Computed values

gas-phase ion-pair formation e⁻ + SnH2(NCMe) → SnH2⁻ + MeCN⁺ + e⁻, NCMe: acetonitrile by r2SCAN-D4//ωB97X-D3(BJ) (remark: not checked against measurements) => thermochemical threshold energy at 0 K 11.01 eV
MeSH adsorbed on hydroxylated monoclinic ZrO2(-111), with 4.5 bridging OH per nm², coverage 0.75 per nm², reacted: split into CH3S (on Zr) and H (on O), 1 S-H bond opened by HSE06-D3//r2SCAN+rVV10 (remark: not checked against measurements; other products may be lower) => reactive adsorption energy from the gas (negative if exothermic) -1.21 eV
titanium disilicide (TiSi2) (space group Cmcm, orthorhombic), point defect B_Si, the 4c Si site whose nearest neighbor is Si at 2.51 Å by RPBE (remark: not checked against measurements) => formation energy relative to that of B's most stable site (extreme Ti-rich limit, where a native defect costs no energy) 0.76 eV, formation energy relative to that of B's most stable site (extreme Si-rich limit, where a native defect costs no energy) 0.76 eV, formation energy relative to that of B's most stable site (chemical potentials midway between their two extremes) 0.76 eV
yttrium and niobium co-doped o-HfO2 (Pbcn), dopant contents 12.5% Y and 12.5% Nb of cation sites, stress-free, one quasi-random Hf24Y4Nb4O64 cell by PBEsol (remark: not checked against measurements) => energy relative to the polar Pca21 phase 48.9 meV per formula unit